CNH* → CN* + H* on the Sc/Si-terminated ScSi(010) surface (lattice constants c < a < b) by harmonic transition-state theory on rev-vdW-DF2 (remark: this method missed its lab check on barriers; the program warned about an electronic state) => log10 of the reverse rate constant in s⁻¹ at 300 °C, per site at unit coverages -1.8
polar o-phase of ZrO2 (Pca2₁), (001) film at +1% biaxial strain, single domain, axis 1 the long one and 3 along the polarization as counted from fluorite by r²SCAN (remark: not checked against measurements) => elastic constant C11 297 GPa, elastic constant C22 376 GPa, elastic constant C33 365 GPa, elastic constant C23 116 GPa, elastic constant C13 83 GPa, elastic constant C12 102 GPa
O-precovered Ru(0001) (0.25 ML, hcp sites, 2×2), surface Ru atom (bonded to 9 Ru, and to Cl of the adsorbate; 1.2 Å below the adsorbate-free surface's top heavy atom; one of 2 alike) beside intact adsorbed TaCl5, coverage 0.99 per nm² by r2SCAN on r2SCAN+rVV10 geometries => net Bader charge of the ruthenium atom in the ground state 0.10 e, net Bader charge of the core-ionized ruthenium atom, core-hole charge included -0.19 e
fluorite-type CoSi2 (Fm-3m), Ge migration by the vacancy mechanism, path: the lowest for long-range travel, on Si's site, paired with a vacancy of Si by r²SCAN (remark: a rival form or path lies close; not checked against measurements) => migration volume ΔV_m = ∂E_m/∂P 2.5 Å^3, rate of change of the diffusion barrier with equibiaxial tensile strain in the (001) plane, lowest value over orientations -126 meV/%, strain derivative of the migration barrier for biaxial strain in the (001) plane (tensile positive), maximum over orientations 41 meV/%, (∂E_m/∂ε)_min over orientations, uniaxial stress along [100], tension positive -48 meV/%, largest (most positive) strain coefficient of the migration energy among orientations, under uniaxial tension along [100] 56 meV/%
(2×1) Si(100) with one hydrogen atom chemisorbed on each atom of the surface dimers, etch step (*Si)2SiH2 → the surface without it + SiH2(g) (SiH2 leaving; once the site has reacted with 1 H2), 1.18 nm² cell by HSE06-D3(BJ)//r2SCAN+rVV10 (remark: its k-points omit Γ, so the gap may be too wide) => computed energy gap E_g of the thin slab with its surface states prior to the reaction 2.18 eV, energy of the highest occupied state of the initial slab, referenced to vacuum -5.53 eV, slab LUMO energy vs. vacuum before the reaction step -3.35 eV, computed band gap E_g of the thin slab after reaction (surface states included, any gas-phase product removed) 1.39 eV, vacuum-referenced energy of the slab's highest occupied state after reaction and desorption of any volatile product -5.59 eV, E_LUMO − E_vac of the slab (after the step, any gaseous product desorbed) -4.20 eV
N(CH3)2(ads) → CH3NCH2(ads) + H(ads) on RhAl(110) with mixed Al/Rh termination by rev-vdW-DF2 (remark: this method missed its lab check) => E_a from the adsorbed reactant 0.59 eV
pristine Au(111), ordered monolayer of the phosphonic acid C4H11O3P (R-PO(OH)2 → RPO3H* + ½ H2, R = butyl) by BEEF-vdW on rev-vdW-DF2 geometries (remark: this kind of calculation missed its lab check; without the herringbone reconstruction) => most stable coverage by energy per molecule (among 3.43, 3.92 and 4.58) 3.43 molecules/nm²
hafnon (HfSiO4), Si vacancy (V_Si), net spin 1 μB at charge -3 and 0 μB at charge -4, in a metastable form at charge -4 by r²SCAN (remark: one charge is never the lowest (negative U); such energies were too low in their lab check) => photon energy of vertical emission on electron capture at charge -3, if radiative 2.25 eV, Franck-Condon photoionization energy for electron release from charge -4 4.75 eV, vertical emission energy for radiative hole capture at charge state -4 1.24 eV, vertical absorption energy for exciting a valence band electron to the defect at charge -3 3.75 eV
(2×1) reconstruction of clean Ge(001), band of the rock of SiH2 bonded to Ge and Si (mixed with the rock of SiH3 bonded to Si; one mode per cell) at the reacting site after the step Si2H6(g) → Si2H5* + H* (at neighbouring atoms of two dimers in one row (bare Ge and bare Ge)), 2.6 nm² cell by GGA-PBEsol (remark: the product may have lower forms) => harmonic wavenumber 315 cm-1
non-crystalline HfO2 carrying 6.7 fluorine atoms per nm² of surface, surface Hf atom (bonded to 5 O and F, and to Cl of the adsorbate; 3.2 Å below the adsorbate-free surface's top heavy atom) beside reacted MoO2Cl2 (split into ClMoO2 (on Hf and O) and Cl (on Hf)), coverage 0.84 per nm² by r2SCAN+rVV10 (remark: one small patch, and a learned potential made the glass; the surface is metastable, as it has a lower form; other products may be lower) => smallest bonded Hf–O distance 2.05 Å, longest Hf-O bond distance 2.21 Å, hafnium–fluorine bond length 2.22 Å, r(Hf_surf–Cl_ads) 2.46 Å
the reaction chain-C6* → CCCCC* + C* on Si-terminated TaSi2(10-12), chain-C6: a chain of bare carbon atoms by rev-vdW-DF2 (remark: the surface itself rearranges) => d(C–C) at the saddle point for the bond being cleaved 2.13 Å, rigid-slab imaginary frequency at the first-order saddle point, given as a positive number 393 cm-1, Bader charge on the adsorbate in the transition state (net) -5.87 e, ZPE correction to E_a,fwd -0.07 eV
pristine (0001) facet of α-phase Al2O3, C atom (bonded to H and 3 F) of intact adsorbed CHF3, coverage 0.73 per nm² by r2SCAN on r2SCAN+rVV10 geometries => net Bader charge of the carbon atom in the ground state 1.71 e
+2 charged peroxide defect (self-trapped holes) in amorphous InGaZnO4, on atoms within a few Å of an O site at the top of the valence band, originally bonded to Zn at 1.91 Å, In at 2.04 Å, In at 2.10 Å by HISS (remark: a learned potential made the glass; not checked against measurements, and a related check on crystals missed; one site in one model) => (+2/0) CTL below the CBM 2.04 eV, (+2/0) CTL above the VBM 1.39 eV
a-InGaZnO (In:Ga:Zn = 3:1:2), O atom (bonded to 2 In and 1 Zn at 1.92 to 2.15 Å), defect-free, quenched sample 4 by HSE06 on r2SCAN geometries (remark: such values missed their lab check; a learned potential made the glass; the sign means little, as η is near 1) => ¹⁷O NMR quadrupolar coupling parameter C_Q -5.18 MHz
F_i in an a-HfO2 stack between TiN(001) electrodes with 5.2 O/nm² in excess, 8.8 Å from the electrode's outer plane at interface 1, in the amorphous HfO2, 8.6×10¹³ per cm² by r²SCAN (remark: one site in one model) => defect charge q for the Fermi level at that of the electrode -1 e, number of electrons donated to the metal gate by the defect, Bader partitioning -0.30, atoms-in-molecules (AIM) net charge on the fluorine atom -0.77 e, nearest-neighbour distance of the F atom (F–Hf) 2.05 Å
monoclinic ZrO2, space group P21/c, with In on 6.25% and Nb on 6.25% of cation sites, stress-free, one quasi-random Zr28In2Nb2O64 cell by HSE => average clamped static dielectric constant 20.2, lowest principal low-frequency permittivity at constant strain, electronic plus ionic 16.6, middle principal static relative permittivity at fixed strain 21.2, highest principal static relative permittivity at constant strain 22.9
gaseous InH(OH2), name: aquahydridoindium by ωB97M-V//ωB97X-D3(BJ) (remark: not checked against measurements) => VIE 7.69 eV, adiabatic IE 7.21 eV, adiabatic EA (anion relaxes to weakly associated fragments) 0.40 eV, vertical detachment energy of the anion (weakly bound fragments) 0.66 eV
process MoO2(g) + e⁻ → MoO(g) + O⁺(g) + 2e⁻ by ωB97M-V//ωB97X-D3(BJ) (remark: not checked against measurements) => E_th (thermochemical, 0 K) 20.04 eV
amorphous ternary oxide containing indium and gallium in a mole ratio of 1 to 5, O atom (bonded to 1 In and 2 Ga; 3.36 Å from the defect) at interstitial H (charge -1; as H on metal; nearest metals Ga at 1.5 Å, Ga at 2.8 Å, Ga at 3.1 Å, Ga at 3.3 Å and In at 3.4 Å) by LAK on r2SCAN geometries (remark: such values missed their lab check; a learned potential made the glass; usually not the lowest form at this charge) => ¹⁷O NMR quadrupolar coupling parameter C_Q 5.22 MHz
amorphous Si3N4, surface groups: 4.3 NH2/nm² + 4.3 NH/nm², inhibitor layer of trichloro(propyl)silane (bound by Si(nPr)Cl3 + H* → SiC3H7Cl2* + HCl), 1.16 nm² cell by HSE06-D3(BJ)//r2SCAN+rVV10 (remark: r2SCAN+rVV10 missed its lab check on layers' densities and losses; one patch of a glass that a learned potential made; sensitive to the site; the slab has a lower form) => number of molecules per unit area at saturation (until sites run out or further molecules gain over 0.8 eV less than the first) 2.6 molecules per nm²
amorphous ternary oxide containing indium and gallium in a mole ratio of 1 to 1, In atom (neighbours O at 2.13, 2.13, 2.21, 2.21 and 2.30 Å; nearest metal Ga at 3.12 Å; 4.55 Å from the defect) at an O vacancy (charge +1; the missing O was bonded to 3 Ga; nearest metals Ga at 1.8 Å, Ga at 2.5 Å, Ga at 2.7 Å, In at 3.0 Å and Ga at 3.3 Å) by HSE06 on r2SCAN geometries (remark: a learned potential made the glass; it may ionize in a larger cell; this form is never the stable one in HSE06) => s-projected atomic spin population (PAW sphere) 0.004 electrons, atomic p spin population (PAW sphere) 0.001 electrons, d-projected spin population within the atomic PAW sphere 0.000 electrons
CoF3 (R-3c, No. 167) by rev-vdW-DF2 (remark: open d shells are described poorly without a U) => shortest Co-F interatomic distance 1.857 Å, nearest-neighbor F-F distance 2.620 Å
OH⁻-induced splitting of WO2(OH)-OWO2OH (WO3 model cluster) at its W–O bond under aqueous conditions, no further explicit waters, etchant at 1 mol/L, hydrolysis by ωB97M-V/SMD//B3LYP-D4 (remark: this method missed its lab check; the metal has fewer neighbors than in many solids, so may react far more easily than its film; the metal may hold too few waters; with so few waters the separated reactants lie too high, so the etchant seems too reactive; ωB97M-V's barriers on metals are below measured ones; forms with a further bridge, which can be much lower, were left out) => effective activation Gibbs energy at 25 °C (maximum rise above the lowest preceding minimum, reactants included) 16.3 kJ mol⁻¹, log10(k_Eyring/s⁻¹) per bond at 25 °C with 1 mol/L etchant 9.9
fluorinated Y2O3(111) surface of the bixbyite phase at a F coverage of 3.1 nm⁻², reaction Y* + 3 F* + 2 Al(CH3)3(g) → Y vacancy + YF(CH3)2(g) + 2 AlF(CH3)2(g) at a top Y atom (originally bonded to 3 O and 3 F), 1.94 nm² cell by HSE06-D3(BJ)//r2SCAN+rVV10 (remark: r2SCAN+rVV10 missed its lab check on which materials etch) => overall reaction energy, normalized per atom removed 9.74 eV